Simulation summary

When the 3C polytype of SiC (F-43m) with indium substituting for 3.12% of the silicon at a dopant density of 1.5×10²¹ cm⁻³ (periodic dopants in charge state q = 0, undoped lattice parameters from r2SCAN, w/o SOC) is calculated with HSE06 on r2SCAN geometries (remark: not checked against measurements; unreliable, as the coarse k-mesh may polarize the carriers falsely; its carriers are neither clearly free nor bound), the conduction band edge spin splitting (minority minus majority) is 0.005 eV. We ran rev-vdW-DF2 on the band of the symmetric C-H stretch of CH3 bonded to C (one mode per cell) at the reacting site after the step Pt(MeCp)Me3 → Pt(MeCp)Me2* + Me* on clean (110) surface of molybdenum (1.1 nm² supercell) (remark: such values missed their lab check in r2SCAN+rVV10; other bonds also changed, which the equation doesn't show; the product may have lower forms) and found that its ν̃_harm is 2885 cm-1. When an N atom (in C6H18HfN3; bonded to 2 C and Hf) of the adsorbed product of the step Hf(NMe2)4 → Hf(NMe2)3* + NMe2* on clean (110) surface of tantalum (adsorbed at a surface density of 0.81 × 10¹⁴ per cm²) is calculated with PBEsol ΔSCF on r2SCAN+rVV10 geometries (remark: its lab check passed, but had no case like this; the product may have lower forms; the hole is probably overscreened in this small cell; a charge-transfer final state, so the main line may lie higher), the N 1s core-level binding energy (CLBE, Fermi-level reference, aligned to one measured peak) is 398.33 eV. We ran r2SCAN on HSE06 geometries on Sc on Si's site next to Si on C's site in 4H-SiC [P63mc] (4H polytype, charge 0, spin 1/2, on the quasi-cubic site of C and the quasi-cubic site of Si, about C3v symmetry, nucleus: Si with 3 Si at 2.17 to 2.18 Å and 1 Sc at 2.53 Å, part of the defect and with the most spin) (remark: the isotropic part lacks core polarization) and found that its isotropic ²⁹Si hyperfine parameter A_iso is -149 MHz and its ²⁹Si dipolar hyperfine coupling T (A∥ = a_iso + 2T) is -65.3 MHz. When nitrogen vacancy near the HfO₂/GaN(0001) interface (4.1 Å deep in GaN from interface 1, the Ga-polar (0001) face of GaN in contact with HfO₂, 4-fold Ga coordinated) is calculated with HSE06 hybrid DFT (remark: one site in one model), the total spin moment in charge state +2 is 1 Bohr magnetons, the smallest Ga-Ga interatomic distance across the vacant site (charge state +2) is 3.50 angstrom and the Hirshfeld spin on the main spin-bearing atom, Ga, q = +2 is 0.17 Bohr magnetons. When Al on Si's site near the interface of pseudomorphic Si0.75Ge0.25 on Si(001) (2.1 Å into the Si0.75Ge0.25 from interface 1, at a site bonded to 4 Si, Fermi level at the VBM of Si0.75Ge0.25, against fcc Al and Si) is calculated with r2SCAN meta-GGA (remark: one site in one model; not checked against measurements), the formation energy of the -1 charge state is 0.84 eV. We ran ωB97M-V/SMD//B3LYP-D4 on the reaction S(O)₂(OH)(OOH) + Ge(OH)(SiH₃)₃ → H₂SO₄ + Ge(OH)(SiH₃)₂(OSiH₃) in aqueous solution (1 mol dm⁻³ in pure water, undissociated forms, no explicit solvent) (remark: checked against only a few measurements) and found that its reaction free energy at 25 °C is -462.9 kJ/mol and its reaction electronic energy is -467.5 kJ/mol. We ran HSE06 hybrid DFT on a beryllium atom occupying a titanium lattice site (BeTi) in tetragonal perovskite BaTiO₃ (remark: the perfect host is probably unstable at 0 K; this charge state isn't settled) and found that its nearest-neighbor Be-O distance (charge state +2) is 1.61 angstrom, its displacement of Be from the lattice site in charge state +2 is 0.97 angstrom, its nearest-neighbor Be-O distance (charge state +1) is 1.64 angstrom, its displacement of Be from the lattice site in charge state +1 is 0.80 angstrom, its nearest-neighbor Be-O distance (charge state -2) is 1.58 angstrom and its displacement of Be from the lattice site in charge state -2 is 0.85 angstrom. When an ordered monolayer of the thiol C6HF5S (R-SH → RS* + ½ H2, R = pentafluorophenyl) on bare Ru(0001) is calculated with rev-vdW-DF2 (remark: this kind of calculation missed its lab check; at one density or more, a ring has leant over, and binds through its carbons), the grafting density σ with minimum energy per molecule (σ = 2.65, 3.17 or 3.97) is 2.65 molecules/nm². When a nickel atom occupying a bismuth lattice site (NiBi) in monoclinic BiSbTe₃ [P2/m] (chemically ordered alloy) is calculated with r2SCAN+rVV10, the number of unpaired electrons (q = -1) is 2, the number of unpaired electrons (q = -3) is 0.0 and the Ni local moment for q = -1 (PAW sphere) is 1.22 Bohr magnetons. When gaseous SeCl(NCO) (name: chloro(isocyanato)selenium) is calculated with binary-encounter-Bethe (BEB) theory on G0W0 levels//ωB97X-D3(BJ) (remark: not checked against measurements), the peak position of the electron-impact ionization cross section is 76 eV. We ran r2SCAN meta-GGA on an O atom (neighbours Ga at 1.87 Å (which has 4 O), Ga at 1.98 Å (4 O), Ga at 1.99 Å (4 O), In at 2.28 Å (6 O); H at 2.28 Å; 2.28 Å from the defect) at an O vacancy holding two H (charge 0; as two H on metals; the missing O was bonded to 3 Ga; nearest metals Ga at 2.0 Å, Ga at 2.1 Å, Ga at 2.5 Å, Ga at 3.4 Å and In at 3.5 Å) in a-InGaO (In:Ga = 1:5) (remark: not checked against measurements; a learned potential made the glass; with the core hole its sign may differ) and found that its initial-state O 1s core-level binding energy shift relative to the O average in the defect-free film is 0.45 eV and its initial-state contribution to the O 1s binding energy shift, referenced to the same atom with no defect present is -0.65 eV. We ran r2SCAN on HSE06 geometries on a defect pair of a titanium atom occupying a zirconium lattice site and a native oxygen interstitial (Ti_Zr–Oᵢ) in monoclinic ZrO₂ [P2₁/c] (charge state -1, total spin 1/2, approximate point group C1) (remark: this charge is never the stable one) and found that its total net spin on oxygen atoms is 1.04 electrons, its total net spin on titanium atoms is 0.00 electrons and its total net spin on zirconium atoms is -0.04 electrons. When a defect pair of a silicon atom occupying a hafnium lattice site and the oxygen vacancy (SiHf–VO) in HfZrO₄ [Pc] (polar orthorhombic phase, Hf and Zr in alternate (001) planes, charge +1, spin 1/2, on the O site with 2 Hf and 2 Zr at a mean 2.19 Å, about C1 symmetry, nucleus: O with 2 Hf at 2.14 to 2.20 Å and 2 Zr at 2.15 to 2.26 Å, 2.2 Å from the atom with the most spin) is calculated with r2SCAN on HSE06 geometries (remark: this charge is never the stable one), the ¹⁷O CQ is -1.30 MHz and the Voronoi spin population of the atom is 0.057 electrons. When a defect pair of an yttrium atom occupying a hafnium lattice site and hydrogen at an interstitial site (Y_Hf–Hᵢ) in monoclinic HfO₂ (charge +1, spin 1/2, about C1 symmetry, nucleus: O with 2 Hf at 2.14 to 2.17 Å and 1 Y at 2.39 Å, with the most spin) is calculated with r2SCAN on HSE06 geometries (remark: in a test radical the isotropic part was over 25% off the all-electron value), the isotropic hyperfine interaction with the oxygen-17 nucleus is -77.5 MHz and the ¹⁷O dipolar hyperfine coupling T (A∥ = a_iso + 2T) is -99.0 MHz. We ran ωB97M-V/C-PCM//B3LYP-D4 on the aqueous cleavage of the Ge-H bond of GeH2(SiH3)-H (a cluster model of SiGe) by NH2O⁻ (3 further explicit waters, etchant at 1 mol/L, associative path) (remark: this method missed its lab check; ωB97M-V's barriers for Ge and SiGe are far above those from measured etch rates) and found that its ΔG‡(25 °C, largest rise from reactants or any earlier minimum) is 118.2 kJ/mol and its log10 of the per-bond transition state theory rate in s⁻¹ at 25 °C in 1 M etchant is -7.9.